Simulation summary

ZrPbF₆ (Cmme), (110) facet, 9.3 Å film by vdW-DF-C09 (remark: doubtful: it includes the strain energy of another functional's geometry) -> surface energy 0.55 J/m²
Al₃Sc₂Ge₂ (C2/m), (100) facet, 14.4 Å film by MACE-MPA-0 (machine-learned potential) -> surface energy 1.05 J/m²
Al₄PtRu (R3̄m), (112̄0) facet, 8.3 Å film by BEEF-vdW (remark: doubtful: it includes the strain energy of another functional's geometry) -> surface energy 1.36 J/m²
CdTlSbBr₆ (P312), (112̄0) facet, 7.1 Å film by GGA-PBEsol -> surface energy 0.10 J/m²
Ti4PdS8 (I-4m2), (110) surface, 9.9 Å film by r²SCAN -> surface energy 0.36 J/m²
PtIrW₂ (P4/mmm), (110) facet, 7.7 Å film by HSE12s (remark: doubtful: it includes the strain energy of another functional's geometry) -> surface energy 3.38 J/m²
AgRuScY (P4mm), (110) facet, 4.7 Å film by HSE12s+SOC (remark: doubtful: it includes the strain energy of another functional's geometry) -> surface energy 1.33 J/m²
TaHfC₂ (P4/nmm), (110) facet, 9.0 Å film by GGA-PBEsol -> surface energy 1.75 J/m²
Co₃Fe₅ (I4/mmm), (100) facet, 9.9 Å film by GGA-PBEsol -> surface energy 2.79 J/m²
Co₂Ge (Pnma), (100) facet, 4.9 Å film by GGA-PBEsol -> surface energy 1.65 J/m²
CoFe₃Mn (Cmmm), (010) facet, 9.9 Å film by PET-OMat-S (machine-learned potential) -> surface energy 2.32 J/m²
Fe2PdNi6 (C2/m), (001) surface, 7.1 Å film by DFT-LDA (remark: doubtful: it includes the strain energy of another functional's geometry) -> surface energy 3.44 J/m²
Zn₂PAt (I4̄2d), (110) facet, 8.5 Å film by HSE -> surface energy 0.34 J/m²
GaNi₄Ta (C2/m), (100) facet, 6.4 Å film by MACE-MPA-0 (machine-learned potential) -> surface energy 1.81 J/m²
Al₂ScLa (P4/mmm), (110) facet, 5.0 Å film by PET-OMat-S (machine-learned potential) -> surface energy 0.91 J/m²
V₅Si (Cmmm), (100) facet, 8.1 Å film by optB88-vdW (remark: doubtful: it includes the strain energy of another functional's geometry) -> surface energy 2.53 J/m²
Fe₂YLaCGe₂ (Cm), (010) facet, 8.0 Å film by GGA-PBEsol -> surface energy 1.99 J/m²
Ru₆TaTi₅ (Immm), (001) facet, 19.5 Å film by r²SCAN -> surface energy 2.66 J/m²
BeBaPH (P3m1), (112̄0) facet, 13.9 Å film by r²SCAN -> surface energy 0.57 J/m²
Ni₃PdPt₂ (P3m1), (112̄0) facet, 6.7 Å film by GGA-PBEsol -> surface energy 2.25 J/m²
Ag5Cu (Amm2), (010) surface, 8.4 Å film by HSE (remark: doubtful: it includes the strain energy of another functional's geometry) -> surface energy 0.92 J/m²
ScNi (Pm-3m), (110) surface, 8.8 Å film by MACE-MPA-0 (machine-learned potential) -> surface energy 1.11 J/m²
AgPdSrSi₂ (I4̄m2), (100) facet, 8.7 Å film by HSE (remark: doubtful: it includes the strain energy of another functional's geometry) -> surface energy 0.99 J/m²
LaTeSe₂O (P4/nmm), (100) facet, 4.1 Å film by SevenNet-0 (machine-learned potential) -> surface energy 0.16 J/m²